1. gaseous HfBr(NMe2)3, name: bromotris(dimethylamido)hafnium: ωB97X-D3(BJ) Hf-Br distance 2.554 Å, Hf-N distance (center to ligand) 2.017 Å, Br-Hf-N angle 111 degrees, N-Hf-N angle 108 degrees
2. ZrI4 adsorbed on bare Cu(111), coverage 1.14 per nm², intact: rev-vdW-DF2 (remark: the same calculation in r2SCAN+rVV10 missed its lab check) adsorption energy (negative if bound) -2.44 eV
3. H-free a-SiO_xC_y with 9 at.% C (cell composition Si42C10O64), reaction Si-O + NH3 → Si-NH2 + H-O of one molecule with one Si-O bond, at one 1.61 Å bond picked as typical, with the attacked Si bonded to 4 O, and the leaving O to 2 Si at an angle of 129° to the bond, with the molecule beside it, before it reacts: r²SCAN+rVV10 (remark: the glass is a bond-switching model) distance from the attacked Si to the leaving O 1.62 Å, distance from the attacked Si to the molecule's N 6.28 Å, distance from the molecule's N to the transferred H 1.02 Å, distance from the leaving O to the transferred H 5.62 Å
4. otherwise Cl-covered Si(001)-2×1, reaction GeH3Cl(g) → GeH3* + Cl* (dissociative adsorption) at the two atoms of one dimer (bare Si and bare Si), 2.36 nm² cell: r²SCAN+rVV10 (remark: its k-points omit Γ, so the gap may be too wide) highest occupied level of the slab (before the step, relative to vacuum) -6.07 eV, lowest unoccupied level of the slab (before the step, relative to vacuum) -4.90 eV
5. 4H-SiC (space group P63mc, No. 186), W_i, net spin 0 μB at charge +4 and 1 μB at charge +3: HISS (remark: an unsure charge correction; this method missed its lab check) transition level above valence band (+4/+3) 0.36 eV, transition level below conduction band (+4/+3) 3.32 eV
6. zincblende GeSi (space group F-43m, No. 216), Sn_Ge, ordered model, neutral, 1e20 defects/cm³, 300 K, relaxation-time approximation: r²SCAN + T-matrix and Boltzmann transport (remark: this method missed its lab check; the real, disordered material conducts heat much less well) phonon frequency (below which 50% of the heat is carried) 1.7 THz, phonon mean free path (below which 50% of the heat is carried) 930 nm
7. bilayer WS2 (0° twist, sliding from AbA BcB to AbA CaC), under a vertical pressure of 0.5 GPa, sites lettered from the bottom, anions in capitals: HSE06-D3(BJ) on r²SCAN+rVV10 geometries (remark: not checked against measurements) change in the electrostatic potential step (vacuum above minus below) 110.6 mV, switchable 2D polarization (half the magnitude of the change in the vertical dipole per area) 0.489 pC/m
8. pristine CoSi2(111) terminated by a complete Si–Co–Si triple layer, O atom (bonded to C; one of 4 alike) of intact adsorbed W(CO)6, coverage 0.91 per nm²: RPBE ΔSCF on r²SCAN+rVV10 geometries (remark: its lab check passed, but had no case like this; partly dissociated, with a bond stretched by over 18%; at best metastable, as a reacted form is lower) core-level O 1s binding energy (from the Fermi level, calibrated to one measured line) 532.13 eV